DFT results

When Ca3CuIrO6 in C2/c is calculated with DFT (r2SCAN), the bulk modulus is 118 GPa.
When Au3In4La2Zn in P-4m2 is calculated with DFT (r2SCAN), the volume per atom is 23.9 Å³ per atom.